First-principles data

PdInSn2 (space group P21/m); DFT (r2SCAN); mean Bader basin volume (Pd) 20.8 Å³; mean Bader basin volume (In) 22.9 Å³; mean Bader basin volume (Sn) 23.9 Å³
SnNiLu (space group Pnma); DFT (r2SCAN); mean Bader basin volume (Lu) 15.3 Å³; mean Bader basin volume (Ni) 17.9 Å³; mean Bader basin volume (Sn) 24.4 Å³
AlAuMgCa (space group C2/m); DFT (r2SCAN); mean Bader basin volume (Ca) 14.8 Å³; mean Bader basin volume (Mg) 13.5 Å³; mean Bader basin volume (Au) 42.6 Å³; mean Bader basin volume (Al) 16.9 Å³
Ba2Zn2GeSi (space group P-6m2); DFT (r2SCAN); mean Bader basin volume (Ba) 28.6 Å³; mean Bader basin volume (Zn) 21.4 Å³; mean Bader basin volume (Ge) 32.1 Å³; mean Bader basin volume (Si) 31.5 Å³
OsHf2H2 (space group I4/mmm); DFT (r2SCAN); mean Bader basin volume (Hf) 12.7 Å³; mean Bader basin volume (Os) 23.9 Å³; mean Bader basin volume (H) 5.9 Å³
Zn5CuPd6 (space group Cmmm); DFT (r2SCAN); mean Bader basin volume (Pd) 16.4 Å³; mean Bader basin volume (Cu) 11.4 Å³; mean Bader basin volume (Zn) 11.1 Å³
InZnCoLa2 (space group P4/mmm); DFT (r2SCAN); mean Bader basin volume (La) 24.8 Å³; mean Bader basin volume (Co) 17.5 Å³; mean Bader basin volume (Zn) 22.4 Å³; mean Bader basin volume (In) 38.5 Å³
Mg14HfZn (space group P-6m2); DFT (r2SCAN); mean Bader basin volume (Mg) 15.8 Å³; mean Bader basin volume (Hf) 83.8 Å³; mean Bader basin volume (Zn) 40.6 Å³
LaK3F7 (space group Cm); DFT (r2SCAN); mean Bader basin volume (K) 19.6 Å³; mean Bader basin volume (La) 19.0 Å³; mean Bader basin volume (F) 17.4 Å³
MnNbP (space group P-62m); DFT (r2SCAN); mean Bader basin volume (Nb) 13.5 Å³; mean Bader basin volume (Mn) 10.8 Å³; mean Bader basin volume (P) 16.5 Å³
PtAgF5 (space group C2/c); DFT (r2SCAN); mean Bader basin volume (Ag) 19.0 Å³; mean Bader basin volume (Pt) 12.4 Å³; mean Bader basin volume (F) 13.5 Å³
ZnCuZr4 (space group I422); DFT (r2SCAN); mean Bader basin volume (Zr) 19.5 Å³; mean Bader basin volume (Cu) 19.0 Å³; mean Bader basin volume (Zn) 19.2 Å³